Simulation summary

When Tl3TaSe4 (space group I-43m) is calculated with r²SCAN+rVV10, the volume is 30.5 Å³/atom.
When Y3Se2I2 (space group R-3m) is calculated with r²SCAN+rVV10, the magnetic moment is 0.00 μB/atom.
We ran isotropic Eliashberg theory in PBEsol on CaPtP (space group P63/mmc) and found that its superconducting temperature by isotropic Eliashberg theory is 2.7 K.
When KBaCoH6 (space group F-43m) is calculated with HSE06 hybrid DFT, the calculated band gap is 4.29 eV.
When Rb2ZrBr6 (space group Fm-3m) is calculated with r²SCAN+rVV10, the magnetic moment is 0.00 μB/atom.
When CsTaS3 (space group P63mc) is calculated with r²SCAN+rVV10, the formation energy is -1.36 eV/atom.
When ThGe2 (space group Cmmm) is calculated with DFT (PBEsol), the phonon-limited resistivity at 300 K along the best direction is 28.20 μΩ cm, the ratio of the highest to the lowest resistivity by direction is 2.66, the phonon-limited resistivity at 77 K by Ziman's formula is 7.99 μΩ cm, the rise of the phonon-limited resistivity with temperature at 300 K is 0.348 % per K, the Drude lifetime of the electrons at 300 K is 10.4 fs and the plasma energy in PBEsol is 3.40 eV.
When Hg3W7As2S12 (space group P-6) is calculated with HSE06 hybrid DFT, the calculated band gap is 1.63 eV.
We ran r2SCAN meta-GGA on Ba2PtGa (space group R3m) and found that its magnetic moment is 0.18 μB/atom.
When GaAl4 (space group R-3m) is calculated with r2SCAN meta-GGA, the volume is 16.2 Å³/atom.
When rock-salt GaTe (space group Fm-3m) is calculated with r²SCAN+rVV10, the formation energy is -0.23 eV/atom. In experiments on GaTe (C2/m), the formation enthalpy is -78.8 kJ/mol (298 K, calorimetry).
When HfTiSi (space group I4/mmm) is calculated with DFT (PBEsol), the volume is 16.7 Å³/atom.
We ran r²SCAN+rVV10 on CsPd5BiS2 (space group Amm2) and found that its difference between the highest and the lowest plasma frequency is 4.18 eV.
We ran r²SCAN+rVV10 on Lu3Ir3H (space group Pmmm) and found that its magnetic moment is 0.00 μB/atom.
When Hg4TaCl6 (space group Cmcm) is calculated with r²SCAN+rVV10, the volume is 26.3 Å³/atom.
When Zr6CuBi2 (space group P-62m) is calculated with DFT (PBEsol), the resistivity at 300 K of a square wire 8 nm wide is 37.1 μΩ cm.